At the r²SCAN level, an As_N-Zn_Ga pair in wurtzite GaN (remark: As_N–Zn_Ga can rearrange into a lower defect) shows a pair binding energy for As_N^+1 + Zn_Ga^0 ⇌ (As_N-Zn_Ga)^+1 (energy cost of separating the pair) of 1.03 eV, a pair binding energy for As_N^+1 + Zn_Ga^-1 ⇌ (As_N-Zn_Ga)^0 (energy cost of separating the pair) of 1.10 eV and a pair binding energy for As_N^0 + Zn_Ga^-1 ⇌ (As_N-Zn_Ga)^-1 (energy cost of separating the pair) of 0.13 eV.
According to HSE06, an Al_Si-Ga_Si pair in α-quartz SiO2 has a total magnetisation (charge state 0) of 0 Bohr magnetons, a total magnetisation (charge state -1) of 1 Bohr magnetons and a total magnetisation (charge state -2) of 0 Bohr magnetons.
At the HSE06 level, Cr2O5 [#59] shows a calculated monolayer bandgap Eg of 3.17 eV.
At the r²SCAN level, a hexagonal ZrP(10-11) slab (top layer half a layer of P, then P and Zr) shows a work function φ of 4.39 eV.